Simulation summary

Task: estimate the r²SCAN result for SrAu4Ge2 (space group C2/m).
Answer: single-crystal elastic constant C46 0.3 GPa

Q: What does r²SCAN give for monoclinic Ag₅AuF₄ (space group Cm)?
A: The single-crystal elastic constant C11 is 137 GPa, the single-crystal elastic constant C12 is 89.0 GPa, the single-crystal elastic constant C13 is 56.5 GPa, the single-crystal elastic constant C22 is 101 GPa, the single-crystal elastic constant C23 is 52.9 GPa and the single-crystal elastic constant C33 is 93.7 GPa.

Q: What does r²SCAN give for ZrCo2SiB (space group I4mm)?
A: The single-crystal elastic constant C11 is 382 GPa, the single-crystal elastic constant C12 is 155 GPa, the single-crystal elastic constant C13 is 145 GPa, the single-crystal elastic constant C33 is 338 GPa, the single-crystal elastic constant C44 is 161 GPa and the single-crystal elastic constant C66 is 186 GPa.

Task: estimate the r²SCAN+U result for monoclinic K₂Cr₃Cl₂F₆ (space group P2₁/c).
Answer: single-crystal elastic constant C44 22.0 GPa, single-crystal elastic constant C55 23.9 GPa, single-crystal elastic constant C66 19.9 GPa, single-crystal elastic constant C15 -5.0 GPa, single-crystal elastic constant C25 -3.8 GPa and single-crystal elastic constant C35 -19.8 GPa

Task: estimate the r²SCAN+rVV10 result for monoclinic Zr(HPO₄)₂·H₂O (space group P2₁/c).
Answer: single-crystal elastic constant C44 27.3 GPa, single-crystal elastic constant C55 26.3 GPa, single-crystal elastic constant C66 41.4 GPa, single-crystal elastic constant C15 -11.1 GPa, single-crystal elastic constant C25 7.4 GPa and single-crystal elastic constant C35 -3.1 GPa

Task: estimate the r²SCAN result for aramayoite (Ag₃BiSb₂S₆).
Answer: single-crystal elastic constant C45 -2.6 GPa, single-crystal elastic constant C46 -1.1 GPa and single-crystal elastic constant C56 -1.5 GPa

Task: estimate the r²SCAN result for orthorhombic La₂PtSi₃ (space group Fmmm).
Answer: single-crystal elastic constant C11 222 GPa, single-crystal elastic constant C12 51.9 GPa, single-crystal elastic constant C13 69.4 GPa, single-crystal elastic constant C22 150 GPa, single-crystal elastic constant C23 48.1 GPa and single-crystal elastic constant C33 223 GPa

Q: What does r²SCAN give for orthorhombic Y₂Mg₃Ni₂ (space group Cmmm)?
A: The single-crystal elastic constant C44 is 32.4 GPa, the single-crystal elastic constant C55 is 41.8 GPa and the single-crystal elastic constant C66 is 45.2 GPa.

Task: estimate the r²SCAN+rVV10 result for Ba2SiS (space group Cmcm).
Answer: single-crystal elastic constant C11 76.5 GPa, single-crystal elastic constant C12 30.2 GPa, single-crystal elastic constant C13 27.9 GPa, single-crystal elastic constant C22 57.8 GPa, single-crystal elastic constant C23 17.0 GPa and single-crystal elastic constant C33 70.5 GPa

Q: What does r²SCAN give for monoclinic Pd₈Pt₂Zn (space group C2/m)?
A: The single-crystal elastic constant C46 is -4.3 GPa.

Q: What does r²SCAN+U give for triclinic Zn₂Mn(PO₄)₂ (space group P1̄)?
A: The single-crystal elastic constant C24 is -5.1 GPa, the single-crystal elastic constant C25 is 6.3 GPa, the single-crystal elastic constant C26 is -2.1 GPa, the single-crystal elastic constant C34 is 10.5 GPa, the single-crystal elastic constant C35 is 14.5 GPa and the single-crystal elastic constant C36 is -0.7 GPa.

Q: What does r²SCAN give for orthorhombic MgCrVS₄ (space group Imma)?
A: The single-crystal elastic constant C44 is 17.6 GPa, the single-crystal elastic constant C55 is 37.0 GPa and the single-crystal elastic constant C66 is 16.8 GPa.